LaPd2Al4Si (P4/nmm) was studied in r2SCAN, where its shear modulus G equals 54.4 GPa, its Young's modulus of elasticity equals 140 GPa, its transverse contraction ratio equals 0.29, its density equals 5.47 g/cm3, its hydrostatic bulk modulus equals 110 GPa and its universal elastic anisotropy (AU) equals 0.11.